First-principles data

[DFT-LDA] Ni6AlSn2 (space group P-62m): volume per atom = 13 Å³/atom